Calculations on a (11-20) thin film of Pt2ZnGe2 (about 9 Å thick (on the ordered crystal's own axes), with Ni for the outermost Pt) with DFT-HSE06 yield an electronic DOS in a window of about ±0.2 eV centered on the Fermi energy of 0.259 states/eV per atom.
Calculations on a (100)-oriented Mo2Rh2Pt5 surface (space group C2/m, No. 12) (16.5 Å film) with DFT-HSE06 yield an electronic DOS in a window of about ±0.2 eV centered on the Fermi energy of 0.612 states/eV per atom.
With HSEsol, we obtain for a (100)-oriented Sc5Co surface (space group C2/m, No. 12) (5.1 Å film) an electronic DOS in a window of about ±0.2 eV centered on the Fermi energy of 0.940 states/eV per atom.
With vdW-DF-cx, we obtain for a (100) thin film of Ca2Ni2Ge (about 9 Å thick (on the ordered crystal's own axes)) (remark: doubtful) an electronic DOS in a window of about ±0.2 eV centered on the Fermi energy of 0.617 states/eV per atom.